Within DFT (r2SCAN), Sr2MgZn (P4/mmm) is found to have a L* (CIELAB colour) of 83, an a* of -5, a CIE 1976 b* coordinate of 1 and a chroma C* of 5. Na2UMoO6 (P21/c, No. 14) was studied in r2SCAN+U shifted to the HSE06 gap, where its theoretical absorption onset relative to the band gap equals 0.53 eV, its photon energy hν at the 10 per micron onset of direct absorption equals 1.74 eV, its direct-transition absorption coefficient α(589 nm) equals 16 per μm and its ideal solar conversion efficiency of a 0.5 micron thick PV cell without phonon-assisted absorption equals 15.2 %. Within DFT (r2SCAN), HfPtIn (P-62c, No. 190) is found to have an optical reflectivity R at 450 nm of 50 %, an optical reflectivity R at 550 nm of 55 %, an optical reflectivity R at 633 nm of 54 % and an optical reflectivity R at 650 nm of 54 %. NbNi4Al3 (R-3m, No. 166) was studied in DFT (r2SCAN), where its ε2 at 0.5 eV excluding the intraband (Drude) term equals 48, its ε2 at 0.75 eV excluding the intraband (Drude) term equals 39, its ε2 at 1 eV excluding the intraband (Drude) term equals 24, its ε2 at 1.25 eV excluding the intraband (Drude) term equals 27, its ε2 at 1.5 eV excluding the intraband (Drude) term equals 26 and its ε2 at 2 eV excluding the intraband (Drude) term equals 19. Within DFT (r2SCAN), CdGa4As4Se (R3m) is found to have an avg. Bader vol. (Cd) of 21.9 Å^3, an avg. Bader vol. (Ga) of 16.8 Å^3, an avg. Bader vol. (As) of 29.5 Å^3 and an avg. Bader vol. (Se) of 30.9 Å^3. VPt5Ge (P4/mmm) was studied in DFT (r2SCAN), where its number of 4p electrons per germanium atom in filled states equals 2.9 and its occupied Ge 4p band center relative to the Fermi level equals -5.00 eV. Experiment gives BeAl2O4 (Pnma) a shear modulus of 160 GPa (chrysoberyl, single crystal, 298 K, isotropic average), a Young's modulus of 446 GPa, a Poisson's ratio of 0.3, a density of 3.71 g/cm³ (chrysoberyl, single crystal, specific gravity) and a bulk modulus of 242 GPa (chrysoberyl, single crystal, isothermal, pressure derivative assumed 4, static compression). olivine-type BeAl2O4 was studied in DFT (r2SCAN), where its modulus of rigidity equals 163 GPa, its Young's modulus equals 398 GPa, its transverse contraction ratio equals 0.22, its density equals 3.71 g/cc, its bulk modulus (K) equals 236 GPa and its elastic anisotropy (universal index) equals 0.08. C18H13ClN2O (P-1, No. 2) was studied in r2SCAN+rVV10 shifted to the HSE06 gap, where its refractive index at 589 nm for light polarized at 34° to a equals 1.57, its refractive index at 589 nm in a direction 33° from the b axis equals 2.39 and its refractive index (589 nm, 13° from c) equals 3.08.